* ZrSSe/SnS2 van der Waals bilayer midway between AbC AbC and AbC BcA stacking, upper ZrSSe layer with S facing SnS2, Se facing vacuum and Zr in between, anion positions in capital letters, lowest plane first, strained to remove the lattice mismatch: DFT-LDA (remark: not checked against measurements) E − E(AbC AbC) 28.77 meV per unit cell, interlayer distance between facing atomic planes 2.935 Å, electrostatic potential offset between vacuum plateaus (top minus bottom) -22.7 mV
* parallel bilayer of CdI2-type PbCl2 with its upper layer shifted 7/12 of the cell's long diagonal from AbC CaB stacking, sites lettered from the bottom, anions upper-case, AbC AbC at 1/3: r2SCAN+rVV10 (remark: not checked against measurements) E − E(AbC AbC) -4.79 meV per unit cell, interlayer distance between facing atomic planes 2.784 Å
* a parallel bilayer of MgCl2 on ZrS2 midway between AbC AbC and AbC BcA stacking, sites lettered from the bottom, anions in capitals, strained to a common lattice: DFT-LDA (remark: not checked against measurements) E − E(AbC AbC) 16.46 meV per unit cell, interlayer distance between facing atomic planes 3.050 Å, electrostatic potential offset between vacuum plateaus (top minus bottom) 115.5 mV
* parallel bilayer of MgCl2 on PtS2 midway between AbC AbC and AbC BcA stacking, anion positions in capital letters, lowest plane first, strained to remove the lattice mismatch: HSE06-D3(BJ) on r2SCAN+rVV10 geometries (remark: not checked against measurements; sensitive to the layer spacing, which this method didn't relax) E − E(AbC AbC) 18.69 meV per unit cell
* a parallel bilayer of MgBr2 on HfSe2 in AbC CaB stacking, sites lettered from the bottom, anions in capitals, strained to a common lattice: r2SCAN+rVV10 (remark: not checked against measurements) E − E(AbC AbC) 61.52 meV per unit cell, interlayer distance between facing atomic planes 3.831 Å, electrostatic potential offset between vacuum plateaus (top minus bottom) 84.2 mV
* a bilayer of ZrSSe (S-Zr-Se from the bottom) on SnSe2 with its upper layer shifted 5/6 of the cell's long diagonal from AbC CaB stacking, sites lettered from the bottom, anions in capitals, strained to a common lattice, AbC AbC is at 1/3: r2SCAN+rVV10 (remark: not checked against measurements) E − E(AbC AbC) 48.95 meV per unit cell, interlayer distance between facing atomic planes 3.453 Å, electrostatic potential offset between vacuum plateaus (top minus bottom) -142.8 mV
* bilayer of PtSSe (S-Pt-Se from the bottom) on PtS2 in AbC CaB stacking, anion positions in capital letters, lowest plane first, strained to remove the lattice mismatch: r2SCAN+rVV10 (remark: not checked against measurements) E − E(AbC AbC) 114.38 meV per unit cell, interlayer distance between facing atomic planes 3.698 Å, electrostatic potential offset between vacuum plateaus (top minus bottom) 719.1 mV
* a bilayer of HfSSe (Se-Hf-S from the bottom) on HfS2 with its upper layer shifted 7/12 of the cell's long diagonal from AbC CaB stacking, sites lettered from the bottom, anions in capitals, strained to a common lattice, AbC AbC is at 1/3: r2SCAN+rVV10 (remark: not checked against measurements) E − E(AbC AbC) 23.94 meV per unit cell, interlayer distance between facing atomic planes 3.241 Å, electrostatic potential offset between vacuum plateaus (top minus bottom) 48.7 mV
* two-layer slab of CdI2-type ZnBr2 stacked parallel as AbC BcA, stacking notation starts at the bottom, capitals mark anions: optB86b-vdW (remark: not checked against measurements; sensitive to the choice of valence shells) E − E(AbC AbC) 2.46 meV per unit cell, interlayer distance between facing atomic planes 3.265 Å
* bilayer of PtSSe (S-Pt-Se from the bottom) in AbC BcA stacking, stacking notation starts at the bottom, capitals mark anions: optB86b-vdW (remark: not checked against measurements; sensitive to the choice of valence shells) E − E(AbC AbC) 49.15 meV per unit cell, interlayer distance between facing atomic planes 3.017 Å
* bilayer of HfSSe (S-Hf-Se from the bottom) midway between AbC AbC and AbC BcA stacking, stacking notation starts at the bottom, capitals mark anions: optB86b-vdW (remark: not checked against measurements; sensitive to the choice of valence shells) E − E(AbC AbC) 26.86 meV per unit cell, interlayer distance between facing atomic planes 3.161 Å